{"formula": "an O vacancy near the interface of amorphous SiO2 on amorphous InGaZnO4", "case": "0.3 Å into the amorphous SiO2 from interface 1", "xc": "r2SCAN", "remark": "one site in one model; a metastable level in HSE06; the same calculation in HSE06 missed its lab check", "defect level (+1/0) above EV of a-InGaZnO₄ [eV]": 1.47}